First-principles data

According to r2SCAN+rVV10, one H2O molecule in a-C:H with 36 at.% H (modeled as C96H54) (at one cell's bottleneck, in a ring of 21 C atoms, centred 1.31 Å from the nearest atom of the undisturbed glass, closest contact H to C 1.73 Å, at the transition state) (remark: the glass is a bond-switching model; for the intact gas, which may also react with the glass) has a QTAIM charge of the molecule of -0.04 e, a longest molecular bond length of 0.970 Å, a greatest distance moved by any atom of the glass of 0.81 Å and a distortion energy of the glass matrix of 0.57 eV. According to r2SCAN+rVV10, one N2 molecule in a-Si2N2O (static, min.-energy site, 1 cell, d(center–nearest atom) = 2.62 Å in pristine glass, min. contact d(N···N) = 2.71 Å) (remark: a learned potential made the glass; for the intact gas, which may also react with the glass) has a QTAIM charge of the molecule of -0.06 e, a molecular bond length d of 1.112 Å, a greatest distance moved by any atom of the glass of 0.11 Å and a distortion energy of the glass matrix of 0.06 eV. According to r2SCAN+rVV10, one NH3 molecule in bond-switch-generated a-SiO2 of normal density (TS for passage through one cell's bottleneck, a ring of 8 Si and 8 O, centre 1.9 Å from the closest atom of the undisturbed matrix, closest approach of N to Si 2.04 Å) (remark: the glass is a bond-switching model) has a QTAIM charge of the molecule of 0.06 e, a longest molecular bond length of 1.024 Å, a greatest distance moved by any atom of the glass of 0.62 Å and a distortion energy of the glass matrix of 2.13 eV. At the r2SCAN+rVV10 level, one H2 molecule in amorphous Al2O3 (at one cell's bottleneck, in a ring of 4 Al and 4 O atoms, centred 1.73 Å from the nearest atom of the undisturbed glass, closest contact H to Al 1.83 Å, at the transition state) (remark: a learned potential made the glass) shows a QTAIM charge of the molecule of -0.10 e, a molecular bond length d of 0.753 Å, a greatest distance moved by any atom of the glass of 0.26 Å and a distortion energy of the glass matrix of 0.45 eV. According to r2SCAN+rVV10, one N2 molecule in amorphous HfO2 (at one cell's lowest site, centred 1.87 Å from the nearest atom of the undisturbed glass, closest contact N to O 2.36 Å, at rest) (remark: a learned potential made the glass; bonds of the glass change; for the intact gas, which may also react with the glass) has a QTAIM charge of the molecule of -0.13 e, a molecular bond length d of 1.113 Å, a greatest distance moved by any atom of the glass of 1.10 Å, a distortion energy of the glass matrix of 0.95 eV and a residual deformation energy of the host after guest removal of 0.17 eV. At the r2SCAN+rVV10 level, one N2 molecule in a-HfSiO4 (bottleneck in one glass cell, saddle-point geometry, ring composition 4 Hf + 2 Si + 6 O, center-to-nearest-atom distance 1.96 Å in the unperturbed host, shortest contact r(N···O) = 2.51 Å) (remark: a learned potential made the glass) shows a QTAIM charge of the molecule of -0.06 e, a molecular bond length d of 1.114 Å, a greatest distance moved by any atom of the glass of 0.57 Å and a distortion energy of the glass matrix of 0.50 eV. According to r2SCAN+rVV10, one Cl2 molecule in amorphous silicon oxycarbide with 9% C and no H (modelled as Si42C10O64) (at one cell's lowest site, centred 3.33 Å from the nearest atom of the undisturbed glass, closest contact Cl to O 2.76 Å, at rest) (remark: the glass is a bond-switching model; for the intact gas, which may also react with the glass) has a QTAIM charge of the molecule of 0.00 e, a molecular bond length d of 1.988 Å, a greatest distance moved by any atom of the glass of 0.02 Å and a distortion energy of the glass matrix of 0.01 eV. At the r2SCAN+rVV10 level, one triplet O2 molecule in Si22C22O33H66 model of organosilicate glass (SiCOH) with a methyl-to-silicon ratio of 1 (guest at the saddle point, in the migration bottleneck of one glass model, centred 2.02 Å from the nearest atom before gas insertion, tightest contact O to H 2.43 Å) (remark: the glass is a bond-switching model; the search can miss sites where the gas takes an electron or reacts; a lower path may be missing) shows a QTAIM charge of the molecule of -0.03 e, a proportion of the isolated molecule's spin that remains localised on it of 0.99, a molecular bond length d of 1.224 Å, a greatest distance moved by any atom of the glass of 1.30 Å and a distortion energy of the glass matrix of 0.18 eV.